When an In atom (neighbours O at 2.16, 2.16, 2.24, 2.25 and 2.34 Å; H at 1.87 Å; nearest metal Zn at 3.15 Å; 1.87 Å from the defect) at an O vacancy holding two H (charge 0; as two H on metals; the missing O was bonded to 3 In; nearest metals In at 1.8 Å, In at 2.2 Å, In at 2.3 Å, In at 3.1 Å and In at 3.3 Å) in non-crystalline In-Zn oxide of metal composition In:Zn = 5:1 is calculated with HSE06 on r2SCAN geometries (remark: such values missed their lab check, which had only other elements; a learned potential made the glass; includes a lasting rearrangement of the glass), the quadrupole coupling C_Q of ¹¹⁵In is 184 MHz and the field-gradient asymmetry η is 0.34.

We ran LAK on r2SCAN geometries on an In atom (bonded to 5 O; 3.78 Å from the defect) at an O vacancy (charge 0; the missing O was bonded to 2 In and 1 Ga; nearest metals In at 1.7 Å, In at 1.9 Å, Ga at 2.0 Å, In at 3.6 Å and In at 3.8 Å) in non-crystalline In-Ga oxide of metal composition In:Ga = 2:1 (remark: such values missed their lab check, which had only other elements; a learned potential made the glass) and found that its quadrupole coupling C_Q of ¹¹⁵In is 282 MHz.

We ran LAK on r2SCAN geometries on an In atom (bonded to 5 O; 2.00 Å from the defect) at an O vacancy (charge +2; the missing O was bonded to 3 In; nearest metals In at 2.0 Å, In at 2.0 Å, In at 2.2 Å, In at 3.4 Å and In at 3.4 Å) in non-crystalline In-Zn oxide of metal composition In:Zn = 2:1 (remark: such values missed their lab check, which had only other elements; a learned potential made the glass) and found that its quadrupole coupling C_Q of ¹¹⁵In is -184 MHz.